Simulation summary

amorphous InGaZnO4 (cooled at 3 K/ps), H atom (neighbours In at 1.93 Å (which has 5 O), In at 2.02 Å (4 O); nearest O at 2.63 and 2.63 Å) at an O vacancy holding two H (charge +2; as one H on metal and a hydroxyl; the missing O was bonded to 2 In and 2 Zn; nearest metals In at 2.1 Å, In at 2.1 Å, Zn at 2.2 Å, Zn at 2.5 Å and Ga at 3.4 Å) by r2SCAN meta-GGA (remark: such values missed their lab check, which had only other elements; a learned potential made the glass; the sign means little, as η is near 1) => C_Q(²H) 0.029 MHz, quadrupole asymmetry parameter η 0.93
bare β-Si3N4 (0001) surface, F atom (bonded to Si of the surface; one of 2 alike) of reacted F2 (split into 2 × F (on Si)), adsorbed at an areal density of 0.67/nm² by r²SCAN ΔSCF on r²SCAN+rVV10 geometries (remark: not checked against measurements; the surface is metastable, as it has a lower form; other products may be lower) => F 1s BE shift (reference: F attached to F in F2 vapor) -5.62 eV, F 1s core-level shift in the initial-state approximation (referenced to F bonded to F in gas-phase F2) -3.25 eV, F 1s binding-energy shift due to final-state effects (relative to F bonded to F in F2 gas) -2.37 eV
a-InGaO (In:Ga = 1:5), Ga atom (bonded to 5 O at 1.82 to 2.34 Å), quenched sample no. 4, free of defects by r2SCAN meta-GGA (remark: such values missed their lab check; a learned potential made the glass; the sign means little, as η is near 1) => quadrupole interaction constant C_Q of the ⁷¹Ga nucleus 28.4 MHz, quadrupole asymmetry parameter η 0.94
bare Rh(111), ordered monolayer of the thiol C11H24S (R-SH → RS* + ½ H2, R = undecyl), 5.36 molecules per nm², 1 per cell by rev-vdW-DF2 => number of gauche defects in the tails 0 per cell, mean number of surface anchoring bonds 3 per molecule, mean bond length between adsorbate S and surface Rh 2.45 Å